Calculations on Zn3Mn (P63/mmc, No. 194) (j: 0.4, double counting: fixed, bands: r2scan, kelvin: 600) with r²SCAN+DMFT at 600 K with J = 0.4 eV and a fixed double counting, paramagnetic, with an assumed rate for phonons yield an electrical resistivity ρ of the paramagnetic phase at 600 K from DMFT of 183 uOhm cm.